Calculated properties

K$_{2}$NaIBr$_{2}$ [Immm] by rev-vdW-DF2 (remark: doubtful: it includes the strain energy of another functional's geometry) -> energy of mixing from K2NaI3 and K2NaBr3 in the Immm structure 6.319 meV/atom